DFT results

compound, symmetry, system, method, result
baddeleyite-type HfO2, -, "Y-W pair (Y_Hf–W_Hf), charge -1, spin 1, about C1 symmetry, nucleus: Hf with 7 O at 2.00 to 2.29 Å, 3.4 Å from the atom with the most spin", r2SCAN on HSE06 geometries, net spin within the atom's Voronoi cell 0.014 electrons
4H-SiC, P6_3mc, "S-S pair (S_C–S_C), 4H polytype, charge +1, spin 1/2, on the hexagonal site of C and the quasi-cubic site of C, about Cs symmetry, nucleus: Si with 3 C at 1.84 to 1.86 Å and 1 S at 2.29 Å, with the most spin", hybrid DFT (HSE06), net spin within the atom's Voronoi cell 0.249 electrons; s-orbital spin population in the atom's PAW sphere 0.010 electrons; l = 1 component of the spin population in the atom's PAW sphere 0.089 electrons; d-orbital spin population in the atom's PAW sphere 0.018 electrons